First-principles data

monoclinic MgAs3P (Pc) by GW (G₀W₀@r2SCAN) => calculated band gap 0.8 eV
monoclinic LaTl5S4 (C2/m), (110) surface plane, 8.1 Å film by HISS => calculated band gap 2.2 eV
orthorhombic YAlC (Cmcm) by r2SCAN+SOC (remark: doubtful: it includes the strain energy of another functional's geometry) => formation energy -0.6 eV per atom
La4PtPd3 (Pmm2), neutral Pd-on-Pt antisite, 32-atom cell, from the pure elements by vdW-DF-C09 (remark: doubtful: it includes the strain energy of another functional's geometry) => formation energy 0.7 eV
monoclinic Ti5Ru8Al3 (P2/m), neutral Ru-on-Al antisite (site 1 of 2), 32-atom cell, from the pure elements by PET-OMat-S (machine-learned potential) => formation energy 2.5 eV
orthorhombic Mn2Ni10AlGa3 (Amm2) by MACE-MPA-0 (machine-learned potential) => bulk modulus 161 GPa
trigonal SrCa2N2 (P-3m1) by GGA-PBEsol => lowest optical phonon at the zone centre (negative if imaginary) 81.25 cm⁻¹, mean electronic relative permittivity 6.173, long-wavelength refractive index (mean over directions) 2.485
Ca2VO4 (Pbam) by GGA-PBEsol => magnetic moment 0.1 μB per atom
tetragonal PdZrSb2 (P4/nmm), (100) surface plane, 4.2 Å film by HSE12s+SOC (remark: doubtful: it includes the strain energy of another functional's geometry) => surface energy 0.8 J/m²
orthorhombic Ta3Ir5 (Cmmm), neutral vacant Ir site (site 3 of 3), 32-atom cell, Ir-rich by SG4 (remark: doubtful: it includes the strain energy of another functional's geometry) => formation energy 3.2 eV
RbLaTl2I6 (R3), neutral La-on-Tl antisite (site 1 of 2), 30-atom cell by r2SCAN+D3(BJ)-ATM => net spin moment of the cell 2 μB, largest spin moment on one atom 0.475 μB
monoclinic Hf2ZrTiN4 (C2/m), (010) surface plane, 6.3 Å film by MACE-MPA-0 (machine-learned potential) => surface energy 2.4 J/m²
ScCo4Sn2Ge4 (I-42m) by GGA-PBEsol => formation energy -0.4 eV per atom
rock-salt ZrN, Li-for-Zr substitution, 3.7% Li by r²SCAN => lattice constant a 4.578 Å, mean distance from the doped site to its 6 nearest neighbours 2.313 Å, change in volume per atom -0.526 %
orthorhombic YMoN3 (Pmc21), (010) surface plane, 11.8 Å film by LDA => ionization energy 5.3 eV
Ba2Au3Zn4Sn (P-4m2), neutral Zn vacancy (site 3 of 3), 30-atom cell, from the pure elements by PET-MAD-S 1.6 (machine-learned potential) => formation energy 0.5 eV
tetragonal Nb8Mn (I4/mmm), (100) surface plane, 4.8 Å film by r²SCAN => work function 3.7 eV
Sc3RhNi2Ge3 (Amm2) by LDA => density of states within about 0.4 eV of the Fermi level 0.545 states/eV per atom
tetragonal PtAl2In2Ga (P-4m2) by r²SCAN => density 7.445 g/cm³, mean distance to the nearest neighbour 2.640 Å, mean distance from Al to its 10 nearest neighbours 2.966 Å, mean distance from In to its 10 nearest neighbours 2.964 Å
orthorhombic Pb3SnSeTe3 (Pmm2), neutral interstitial Te, 32-atom cell by LDA => calculated gap between filled and empty levels 0.000 eV
tetragonal BaMgIn3 (I4mm), neutral interstitial C, 25-atom cell by GGA-PBEsol => density of states within about 0.4 eV of the Fermi level 0.416 states/eV per atom
tetragonal CsCuF3 (I4/mcm) by r²SCAN => lattice constant a 6.472 Å, lattice constant c 7.841 Å, density 5.125 g/cm³, mean distance to the nearest neighbour 2.105 Å, shortest distance between two atoms 1.839 Å